Task: estimate the RPBE//rev-vdW-DF2 result for NH2(ads) on Mo(110) with an initial acetylacetonate coverage of 2.3 per nm² (1.75 nm² cell, acac: acetylacetonate) (remark: the same calculation in rev-vdW-DF2 missed its lab check on clean surfaces; the layer rearranges into a lower form than its reference; the clean surface's cell may differ in width).
Answer: weakening of adsorption relative to the clean surface (positive if weaker) 0.30 eV

Task: estimate the rev-vdW-DF2 result for CH2 adsorbed on Ru(0001) precovered with 0.6 cymene per nm² (1.59 nm² cell, cymene: p-cymene) (remark: this method missed its lab check on clean surfaces; the clean surface's cell may differ in width).
Answer: weakening of adsorption relative to the clean surface (positive if weaker) 0.07 eV